Simulation summary

[DFT-r2SCAN] N at the Σ3 (112) coherent twin (symmetric tilt about [1-10]) in bcc W, interstitial solute, N/A = 2.71 nm⁻²: nearest-neighbor N-W distance (shortest) = 2.03 Å, QTAIM (Bader) atomic charge of the N solute = -1.66 e, extra boundary-normal displacement of the grains compared with the clean boundary (positive = expansion) = 0.10 Å